DFT results

Within DD-RSH-CAM, an interstitial B atom in 2H-tungsten diselenide is found to have a nearest-neighbor B-W distance (charge state +1) of 1.99 Å, a nearest-neighbor B-W distance (charge state 0) of 2.04 Å and a nearest-neighbor B-W distance (charge state -1) of 2.12 Å.